Q: What does DFT-PBEsol give for a Sn_Ge center in wurtzite-stannite Cu₂ZnGeS₄ (Pmn2₁) (1/4 substitution)?
A: The energy of substitution is 0.10 eV.

Q: What does MACE-MPA-0 (machine-learned potential) give for a Cd_Ag center (9-fold site) in alpha-MgAgSb (1/8 substitution) (remark: doubtful: a label or description may not fit the structure that was computed)?
A: The energy of substitution is 0.34 eV.